DFT results

| crystal | space group | theory | energy gain of the FM state over the most stable alternative spin configuration [meV per magnetic atom] |
|---|---|---|---|
| PtFeSi$_{2}$ | P2$_{1}$/m | DFT (r2SCAN) | -70 |